the antifluorite rubidium monoxide(110) surface (Fm$\bar{3}$m) (Rb$_{2}$O-terminated, with Rb$_{2}$O beneath, from the bulk band edges) was studied in r2SCAN+rVV10, where its electron affinity (EA) equals 0.52 eV.

The (110) surface of NiGa2O4 (P4122) (ending in half a plane of Ga over NiGaO4, Ga, NiGaO4, Ga, NiGaO4 and Ga) was studied in r2SCAN+U, where its E$_{surf}$ equals 1.55 J/m².

Within DFT-r2SCAN, the CdAg$_{2}$SiTeS$_{3}$(111) surface (Cm) (Ag-terminated, with S beneath, from the bulk band edges) is found to have an electron affinity (EA) of 4.43 eV.

An interstitial Cr atom in α-silicon nitride was studied in r2SCAN with HSE06 band edges (remark: further charges may be stable), where its PL band width W(300 K) for electron capture by the +2 state equals 0.66 eV.

the intermetallic Ni$_{3}$Cu(10$\bar{1}$0) surface (P$\bar{6}$m2) (NiCu-terminated, with 2 Ni beneath) was studied in DFT-r2SCAN, where its work function equals 4.82 eV.

An interstitial H atom in LiNbO$_{2}$ (lithium niobite) (R3m) (in the growth that favours it most) was studied in r2SCAN with HSE06 band edges, where its midgap formation energy equals 2.96 eV.

Within r2SCAN with HSE06 band edges, a missing O atom in fergusonite lanthanum niobate (site 8f at 0.15 0.29 0.66) (remark: further charges may be stable) is found to have a double donor level (+/2+) above E$_{v}$ of 3.65 eV, a double donor level (+/2+) below E$_{c}$ of 1.72 eV, a donor level (0/+) above E$_{v}$ of 3.85 eV and a donor level (0/+) below E$_{c}$ of 1.51 eV.

The (102) face of SrB$_{2}$O$_{4}$ (strontium metaborate) (Pbcn) (terminated by half a layer of O, with half a layer of B$_{2}$O$_{2}$, half a layer of SrO$_{2}$, half a layer of B$_{2}$O$_{2}$, half a layer of O and Sr beneath, from the bulk band edges) was studied in DFT-HSE06, where its ionisation energy equals 7.85 eV.

C$_{12}$H$_{10}$MgO$_{5}$S (C2/c) was studied in r2SCAN+rVV10, where its heat of formation equals -0.47 eV atom⁻¹.

Within DFT-HSE06, the (221) surface of LaGaO3 (Pm-3m) (ending in half a plane of GaO2 over LaO, from the bulk band edges) is found to have an electron affinity (EA) of 1.60 eV.

The (101) face of Gd$_{5}$Y$_{3}$O$_{12}$ (gadolinium yttrium oxide) (I2$_{1}$2$_{1}$2$_{1}$) (GdO$_{3}$-terminated, with 2 Gd beneath, from the bulk band edges) was studied in DFT-HSE06, where its ionisation energy equals 5.54 eV.

Within DFT-HSE06, the (110) face of ZnScRhO$_{4}$ (zinc scandium rhodium oxide) (Imma) (terminated by half a layer of Zn, with 2 O beneath, from the bulk band edges) is found to have an electron affinity (EA) of 2.70 eV.